Calculated properties

MgAu3 (P63/mmc) by DFT (PBEsol) → wavenumber of the lowest-lying optical phonon at the Brillouin zone centre (negative if imaginary) 58.37 1/cm
PbNiCo2O4 (P2/m) by PET-MAD-S 1.6 (machine-learned potential) → wavenumber of the lowest-lying optical phonon at the Brillouin zone centre (negative if imaginary) -34.28 1/cm
orthorhombic Li$_2$PdO$_2$ (Immm), keeping the Li$_2$CuO$_2$ lattice by PET-OMat-S (machine-learned potential) → wavenumber of the lowest-lying optical phonon at the Brillouin zone centre (negative if imaginary) 228.5 1/cm
beta-LiAl by r2SCAN meta-GGA → wavenumber of the lowest-lying optical phonon at the Brillouin zone centre (negative if imaginary) 275.4 1/cm
cubic In$_4$N$_3$P (P-43m) by r2SCAN meta-GGA → wavenumber of the lowest-lying optical phonon at the Brillouin zone centre (negative if imaginary) 97.72 1/cm
monoclinic AuAlCl$_2$Br$_2$ (Cm) by PET-OMAD-S+D3(BJ) (machine-learned potential) → wavenumber of the lowest-lying optical phonon at the Brillouin zone centre (negative if imaginary) -50.10 1/cm
B2 NiAl (Pm-3m), +1% biaxial strain in the (001) plane by MACE-MPA-0 (machine-learned potential) → wavenumber of the lowest-lying optical phonon at the Brillouin zone centre (negative if imaginary) 268.6 1/cm
GeSnSeTe (R3m) by PET-OMat-S (machine-learned potential) → wavenumber of the lowest-lying optical phonon at the Brillouin zone centre (negative if imaginary) 51.72 1/cm
NiRu (P4/mmm) by DFT (PBEsol) → wavenumber of the lowest-lying optical phonon at the Brillouin zone centre (negative if imaginary) 186.1 1/cm
trigonal MnRu$_2$CoGe$_2$ (P3m1) by SevenNet-l3i5 (machine-learned potential) → wavenumber of the lowest-lying optical phonon at the Brillouin zone centre (negative if imaginary) 71.00 1/cm
rhombohedral In$_2$Ga$_2$AlSb$_5$ (R3m), (0001)-plane biaxial strain: +1.5% by MACE-MPA-0+D3(BJ) (machine-learned potential) → wavenumber of the lowest-lying optical phonon at the Brillouin zone centre (negative if imaginary) 28.08 1/cm
thortveitite-type Mg2As2O7 (C2/m) by r2SCAN meta-GGA → wavenumber of the lowest-lying optical phonon at the Brillouin zone centre (negative if imaginary) -82.72 1/cm
Co2PBr (R3m) by SevenNet-l3i5 (machine-learned potential) → wavenumber of the lowest-lying optical phonon at the Brillouin zone centre (negative if imaginary) 77.34 1/cm
trigonal CdZnSe$_2$ (P3m1), 2 GPa by PET-MAD-S 1.6 (machine-learned potential) → wavenumber of the lowest-lying optical phonon at the Brillouin zone centre (negative if imaginary) 39.63 1/cm
tetragonal SrTiO$_3$ (P4mm) by MACE-MPA-0 (machine-learned potential) → wavenumber of the lowest-lying optical phonon at the Brillouin zone centre (negative if imaginary) -73.99 1/cm
orthorhombic Ni$_5$AuSn$_2$ (Amm2) by PET-OMat-S (machine-learned potential) → wavenumber of the lowest-lying optical phonon at the Brillouin zone centre (negative if imaginary) 63.38 1/cm
HfTiO4 (I-4m2), +1.5% biaxial strain in the (001) plane by PET-MAD-S 1.6 (machine-learned potential) → wavenumber of the lowest-lying optical phonon at the Brillouin zone centre (negative if imaginary) -196.2 1/cm
monoclinic In$_3$GaSe$_4$ (Cm) by PET-OMat-S+D3(BJ) (machine-learned potential) → wavenumber of the lowest-lying optical phonon at the Brillouin zone centre (negative if imaginary) 35.52 1/cm
orthorhombic SnGeSi$_2$O$_8$ (Imm2) by DFT (PBEsol) → wavenumber of the lowest-lying optical phonon at the Brillouin zone centre (negative if imaginary) 114.4 1/cm, average high-frequency dielectric constant 3.958, zero-frequency electronic refractive index (directional average) 1.989
rhombohedral Ga$_3$Al$_2$P$_3$As$_2$ (R3m) by GFN1-xTB (tight binding) → wavenumber of the lowest-lying optical phonon at the Brillouin zone centre (negative if imaginary) 43.07 1/cm
trigonal Ag$_2$BiGaO$_4$ (P-3m1) by DFT (PBEsol) → wavenumber of the lowest-lying optical phonon at the Brillouin zone centre (negative if imaginary) 26.89 1/cm
tetragonal NiCu$_2$Zn (P4/mmm), under uniaxial strain of -1.5% in the [001] direction by PET-OMAD-S (machine-learned potential) → wavenumber of the lowest-lying optical phonon at the Brillouin zone centre (negative if imaginary) 169.4 1/cm
cubic Ba$_2$PbSnO$_6$ (Fm-3m) by DFT-LDA → wavenumber of the lowest-lying optical phonon at the Brillouin zone centre (negative if imaginary) -113.2 1/cm
Cu3Co3O8 (R-3m) by SevenNet-0 (machine-learned potential) → wavenumber of the lowest-lying optical phonon at the Brillouin zone centre (negative if imaginary) -111.6 1/cm